Simulation summary

When tetragonal Mg4ReN5 (I4, No. 79) is calculated with HSE06 hybrid DFT, the calculated least direct gap is 2.34 eV.
When monoclinic Ba2AuI5 (C2/m, No. 12) is calculated with HSE06 hybrid DFT, the calculated least direct gap is 4.18 eV, the density is 4.54 g/cm³ and the energy above competing phases is 24 meV/atom.
We ran HSE06 hybrid DFT on Cs2CuInCl6 (I4/mmm) and found that its calculated least direct gap is 1.46 eV.
We ran HSE06 hybrid DFT on tetragonal Rb2HgF4 (I4/mmm, No. 139) and found that its calculated least direct gap is 5.26 eV.
When LaZrN2Cl (P3m1) is calculated with r2SCANh, the calculated least direct gap is 2.90 eV, the density is 5.20 g/cm³ and the energy above competing phases is 130 meV/atom.
When TlAgS (C2/m) is calculated with HSE06 hybrid DFT, the calculated least direct gap is 1.46 eV.
We ran r2SCAN0 on rhombohedral LiPF6 (R-3, No. 148) and found that its calculated least direct gap is 12.50 eV, its density is 3.00 g/cm³ and its energy above competing phases is -83 meV/atom. Experiment gives LiPF6 (R-3) a density of 2.84 g/cm³.
When tetragonal K2Cd3Te4 (P4_2/mcm, No. 132) is calculated with HSE06 hybrid DFT, the calculated least direct gap is 1.97 eV.
When monoclinic BiCdO2Br (P2_1/m, No. 11) is calculated with HSE06 hybrid DFT, the calculated least direct gap is 3.89 eV.
We ran HSE06 hybrid DFT on monoclinic Tl2HgO2 (C2/m, No. 12) and found that its calculated least direct gap is 2.15 eV.
We ran HSEsol on monoclinic CaCu2TeBr2 (C2/m, No. 12) and found that its calculated least direct gap is 1.53 eV, its calculated band gap with spin-orbit coupling is 0.39 eV, its density is 4.70 g/cm³ and its energy above competing phases is 4 meV/atom.
When cubic MgS (Pm-3n, No. 223) is calculated with HSE06 hybrid DFT, the calculated least direct gap is 4.07 eV.